Formula  Symmetry  System  Method  Remark  E$_{f}$ [eV]
CaIrGaAl  R3m  neutral point defect V$_{Ga}$, 52-site supercell, all Δμ = 0 relative to the elemental phases  r²SCAN  -  1.86
AuCu$_{2}$  P6$_{3}$/mmc  neutral point defect C$_{i}$, 36-atom supercell, Cu-rich conditions  r²SCAN+SOC  doubtful: it includes the strain energy of another functional's geometry  3.15
MgZn6S7  R3m  neutral Zn vacancy (site 3 of 6), 42-atom cell, from the pure elements  r²SCAN  -  4.70
NiCu2Al2  R3m  neutral Al-on-Cu antisite (next to 3 Al, 6 Cu and 3 Ni), 35-atom cell, from the pure elements  PET-MAD-S 1.6 (machine-learned potential)  -  -0.75
HfZr$_{2}$Zn$_{3}$  P4/mmm  neutral point defect Zr$_{Hf}$, 24-site supercell, all Δμ = 0 relative to the elemental phases  r²SCAN  -  -0.17
Ag$_{3}$Zn$_{4}$Al$_{2}$  C2/m  neutral point defect V$_{Ag}$ (next to 2 Ag, 3 Al and 7 Zn), 36-site supercell, all Δμ = 0 relative to the elemental phases  r²SCAN  -  0.49
Rh$_{5}$GaS$_{8}$  I-4m2  neutral point defect O$_{i}$, 28-site supercell, all Δμ = 0 relative to the elemental phases  PBEsol  -  -1.04
Ba$_{2}$AuIn$_{3}$Al$_{4}$  P-4m2  neutral point defect N$_{i}$, 30-site supercell, all Δμ = 0 relative to the elemental phases  PBEsol  -  -0.32
Li$_{5}$CuO$_{4}$  C2/m  neutral point defect V$_{Li}$ (site 2 of 3), 40-site supercell, all Δμ = 0 relative to the elemental phases  SevenNet-0 (machine-learned potential)  -  3.04
WRu$_{2}$Pt  P4/mmm  neutral point defect V$_{Pt}$, 32-site supercell, all Δμ = 0 relative to the elemental phases  PBEsol  -  3.93
Mg$_{3}$WRh$_{4}$  I4/mmm  neutral point defect Rh$_{W}$, 32-site supercell, all Δμ = 0 relative to the elemental phases  r²SCAN+SOC  doubtful: it includes the strain energy of another functional's geometry  0.91
AcZn$_{2}$PN$_{4}$  I-42m  neutral point defect P$_{Zn}$, 32-site supercell, all Δμ = 0 relative to the elemental phases  r²SCAN+D4  -  2.54